Simulation summary

| formula | system | functional | remark | initial-state ΔBE(O 1s) vs. the O mean in the defect-free film [eV] | defect-induced initial-state shift in the O 1s binding energy of the same atom [eV] |
|---|---|---|---|---|---|
| amorphous phase of In-Ga-Zn-O with 5:1:3 cation stoichiometry | O atom (bonded to 2 In and 2 Zn; 3.12 Å from the defect) at an O vacancy holding one H (charge +1; as H on metal; the missing O was bonded to 1 Ga and 2 Zn; nearest metals Ga at 1.8 Å, Zn at 2.0 Å, Zn at 2.3 Å, Zn at 2.9 Å and Zn at 3.2 Å) | r²SCAN | not checked against measurements; a learned potential made the glass; without the cell's charged background, about 0.2 eV higher per unit of positive charge; with the core hole its sign may differ | 0.40 | 0.06 |